Calculated properties

compound; system; theory; remark; result
NF3 on low-cristobalite SiO2(101) with OSiMe3 and OH densities of 2.4 and 2.4 per nm², respectively; coverage 0.61 per nm², intact; r²SCAN+rVV10; "one of several forms of this termination; at best metastable, as a reacted form is lower in r2SCAN+rVV10"; "adsorbate charge state from Bader charge analysis (net charge, electron gain negative) -0.03 e; ΔE_vac on adsorption 0.04 eV"
adsorbed Mo(C2H5)F4 on Mo(110); -; rev-vdW-DF2; some starts fell apart, so it may be short-lived; "sum of net atomic Bader charges over the adsorbate -1.56 e; work function change upon adsorption at one adsorbate per 1.12 nm² 0.49 eV; largest harmonic frequency of the adsorbed species 3005 cm^-1"
O-precovered Ru(0001) (3.9 O per nm²) with adsorbed CH2CC; 1.02 nm² cell; rev-vdW-DF2; -; "sum of net atomic Bader charges over the adsorbate -0.69 e; Δφ on adsorption -0.12 eV; largest harmonic frequency of the adsorbed species 3057 cm^-1"
adsorbed SnH4 on hydroxylated alpha-Al2O3(0001), 15.3 bridging OH/nm²; coverage 0.73 per nm², intact; r²SCAN+rVV10; -; "adsorbate charge state from Bader charge analysis (net charge, electron gain negative) 0.02 e; ΔE_vac on adsorption 0.18 eV"
H2O2 on the fluorinated (001) surface of monoclinic HfO2 carrying 7.6 bridging F atoms per nm²; coverage 0.95 per nm², intact; r²SCAN+rVV10; "one of several forms of this termination; the surface is metastable, as it has a lower form"; "adsorbate charge state from Bader charge analysis (net charge, electron gain negative) 0.03 e; ΔE_vac on adsorption -0.11 eV"